Calculated properties

Calculations on a PdTeSe(11$\bar{2}$0) slab [P3m1] (3.9 Å thick film) with GGA-PBEsol yield a surface energy of 0.57 J m-2.

Calculations on a TiHf$_{2}$C$_{3}$(001) slab [Immm] (14.3 Å thick film) with GGA-PBE (remark: doubtful: it includes the strain energy of another functional's geometry) yield a surface energy of 3.63 J m-2.

With GGA-PBEsol, we obtain for a Ni$_{4}$WTi(100) slab [C2/m] (15.4 Å thick film) a surface energy of 2.91 J m-2.

Calculations on a cotunnite-type PbF$_{2}$(010) slab (7.7 Å thick film) with GGA-PBE yield a surface energy of 0.23 J m-2.

With PET-OMAD-S (machine-learned potential), we obtain for a BaSi(001) slab [Cmcm] (10.2 Å thick film) a surface energy of 0.54 J m-2.

With GGA-PBE, we obtain for an AlB$_{2}$P$_{2}$Sb(11$\bar{2}$0) slab [P3m1] (5.4 Å thick film) a surface energy of 0.82 J m-2.

With PET-MAD-S 1.6 (machine-learned potential), we obtain for a ZnScInO$_{4}$(11$\bar{2}$0) slab [R3m] (6.8 Å thick film) a surface energy of 1.22 J m-2.

Calculations on the (11-20) surface of FeNiSi4 [R-3m] (3.8 Å film) with PET-OMat-S (machine-learned potential) yield a surface energy of 1.47 J m-2.

Calculations on an Al$_{3}$Ni$_{3}$Zr$_{2}$Hf(010) slab [Amm2] (5.9 Å thick film) with GGA-PBEsol yield a surface energy of 2.36 J m-2.

Calculations on an ordered Cd$_{0.25}$Zn$_{0.75}$S(11$\bar{2}$0) slab [P3m1] (9.8 Å thick film) with PET-OMat-S+D3(BJ) (machine-learned potential) yield a surface energy of 0.57 J m-2.

Calculations on a δ-TiN(001) slab (6.3 Å thick film) with r²SCAN (remark: doubtful: it includes the strain energy of another functional's geometry) yield a surface energy of 1.44 J m-2.

With PET-OMAD-S (machine-learned potential), we obtain for an In$_{2}$PBr(100) slab [Pmn2$_{1}$] (8.3 Å thick film) a surface energy of 0.10 J m-2.